r2SCAN on r2SCAN+rVV10 geometries run on hydroxylated wurtzite ZnO(10-10), with 3.0 terminal OH, 3.0 bridging OH and 3.0 H2O per nm², surface Zn atom (bonded to 4 O, and to 2 O of the adsorbate; 1.2 Å below the adsorbate-free surface's top heavy atom) beside reacted acetylacetone (enol) (split into C5H7O2 (on Zn) and H (on O)), coverage 0.75 per nm² (remark: other products may be lower) finished: ground-state q_Bader(Zn) = 1.39 e, net Bader charge of the core-ionized zinc atom, core-hole charge included = 1.99 e
rev-vdW-DF2 run on clean Mo(110) surface, band of the bend of SiH bonded to three Mo (the lower in wavenumber of 2 such; one mode per cell) at the reacting site before the step Cl* + SiH3* → SiH3Cl (earlier: SiH3Cl dissociates at its bond to Cl), in-plane cell area of 1.1 nm² (remark: such values missed their lab check in r2SCAN+rVV10) finished: harmonic frequency = 463 cm^-1
harmonic transition-state theory on r2SCAN+rVV10//rev-vdW-DF2 run on the reaction CH2NH2* → CHNH2* + H* on Pt(111) (remark: the same calculation in rev-vdW-DF2 missed its lab check on barriers) finished: log₁₀ of the forward rate constant k_f (s⁻¹) at 200 °C = 6.3, log₁₀ of the forward rate constant k_f (s⁻¹) at 300 °C = 7.4, log₁₀ of the forward rate constant k_f (s⁻¹) at 400 °C = 8.2, lg(k_rev/s⁻¹) at 300 °C, site-normalised, unit coverages = 5.3
HSE06 on r2SCAN geometries run on amorphous In-Ga mixed oxide with a molar In-to-Ga ratio of 3:1, In atom (bonded to 5 O; 2.40 Å from the defect) at an O vacancy with one H 3.2 Å away (charge -1; as H on metal; the missing O was bonded to 4 In; the metals nearest to the vacant site are In at 1.8 Å, In at 1.8 Å, In at 2.4 Å, In at 3.8 Å and In at 3.8 Å) (remark: such values missed their lab check, which had only other elements; a learned potential made the glass; metals trap two of the electrons, and in HSE06 such forms are almost never as stable as charge +1; the sign means little, as η is near 1) finished: ¹¹⁵In NMR quadrupolar coupling parameter C_Q = 248 MHz
r2SCAN ΔSCF on r2SCAN+rVV10 geometries run on hydroxylated (010) face of beta-Ga2O3 bearing 5.8 terminal and 5.8 bridging OH groups per square nanometer, surface Ga atom (bonded to 5 O, and to Br of the adsorbate; 1.7 Å below the adsorbate-free surface's top heavy atom) beside reacted HBr (split into Br (on Ga) and H (on O)), at a coverage of 0.73/nm² (remark: its lab check passed, but had no case like this; its calibration, in a metal, may not carry over; other products may be lower) finished: Ga 2p3/2 binding energy (referenced to the vacuum level of the adsorbate-free surface, calibrated to one measured line) = 1122.50 eV
G0W0@ωB97X-D3(BJ)//ωB97X-D3(BJ) run on gaseous AlMe2(OAc), name: (acetato)dimethylaluminium finished: E_B of occupied level 1 (numbered from the HOMO, degenerate levels grouped) = 10.0 eV
HSE06 run on 4H-silicon carbide, complex of a vanadium atom occupying a silicon lattice site and a vacancy on the carbon sublattice, 4H polytype, charge +2, spin 1/2, on the hexagonal site of C and the quasi-cubic site of Si, about Cs symmetry, nucleus: C with 3 Si at 1.88 to 1.90 Å and 1 V at 1.93 Å, 1.93 Å from the atom with the most spin, mean of 2 alike finished: smallest-magnitude principal value of the ¹³C hyperfine tensor = -16.6 MHz, intermediate-magnitude principal value of the ¹³C hyperfine tensor = -20.2 MHz, largest-magnitude principal value of the ¹³C hyperfine tensor = -26.0 MHz, core-polarization correction to the ¹³C Fermi-contact hyperfine coupling = 6.55 MHz
B3LYP-D4/C-PCM run on second transition state in the aqueous cleavage of the Si-Si bond of Si(SiH3)2F-SiH3 (a cluster model of silicon) by acid hydrolysis with H3O⁺, 3 further explicit waters, etchant at 1 mol/L, associative path; at this point: Si-Si breaks and 2 H transfers finished: length of the Si–Si bond to the leaving group = 3.075 Å, absolute value of the imaginary frequency = 103 cm^-1